* trigonal Mo1 Nb1 S1 Se3 (No. 156), As substituting for Se (site 1 of 3), 1 in 12: revTPSS (remark: doubtful: it includes the strain energy of another functional's geometry) substitution energy 1.5 eV
* β-silicon nitride, In substituting for Si, 1 in 12: PBE+D3 (remark: doubtful: it includes the strain energy of another functional's geometry) substitution energy 5.8 eV
* trigonal Cl1 P1 Zr1 (No. 156), O substituting for Cl, under +2.4% of biaxial strain in the (0001) plane, 1 in 9: LDA (remark: doubtful: it includes the strain energy of another functional's geometry) substitution energy -0.6 eV
* silicon-III, Ga at a substitutional site, 1 in 32: AM05 (remark: doubtful: it includes the strain energy of another functional's geometry) substitution energy 0.3 eV
* triclinic Se5 Te1 (No. 1), Bi substituting for Se (site 3 of 5), 1 in 25: PBE (remark: doubtful: it includes the strain energy of another functional's geometry) substitution energy -0.2 eV
* B2 ScAl (No. 221), Au substituting for Al, 1 in 16: r2SCAN substitution energy -0.5 eV
* monoclinic As1 Nb2 P2 Ta1 (No. 8), Si substituting for P (site 3 of 4), 1 in 12: PBEsol (remark: doubtful: it includes the strain energy of another functional's geometry) substitution energy 1.4 eV
* ScTaMo4 (F-43m), Hf substituting for Sc, 1 in 4: rVV10 (remark: doubtful: it includes the strain energy of another functional's geometry) substitution energy -0.4 eV
* CsFeS2 (Imm2), N substituting for S (6-fold site), 1 in 16: PET-OMat-S (machine-learned potential) substitution energy 1.0 eV
* rhombohedral Ga1 N4 Sc1 Y2 (No. 160), Sn substituting for Ga, 1 in 4: PET-OMat-S (machine-learned potential) substitution energy 0.6 eV
* tetragonal Al5 Cu4 Fe1 (No. 123), Ni substituting for Fe, 1 in 4: r2SCAN substitution energy -0.7 eV
* Zr3C2N (P-31m), S substituting for C (site 1 of 3), 1 in 12: r2SCAN substitution energy -1.1 eV
* SnGeSi4N8 (Pm), S substituting for N (site 3 of 8), 1 in 16: SCAN (remark: doubtful: it includes the strain energy of another functional's geometry) substitution energy 4.1 eV
* In4AsN3 (P-43m), Sn substituting for N, 1 in 12: PBE substitution energy 0.5 eV
* cubic TiO₂ (titanium dioxide) (No. 227), Ga substituting for Ti, 1 in 8: PBE substitution energy 6.2 eV
* vacancy-ordered double perovskite cesium hexachlorostannate, Sr substituting for Cs, 1 in 8: RPBE (remark: doubtful: it includes the strain energy of another functional's geometry) substitution energy -0.7 eV